RPBE gives P_Al substitution at the Σ3 (112)[1-10] STGB in CsCl-type NiAl (segregant areal density 1.24 nm^-2) (remark: not checked against measurements) a segregation energy from the same sort of site in bulk NiAl (negative if bound) (most stable site) of -0.38 eV.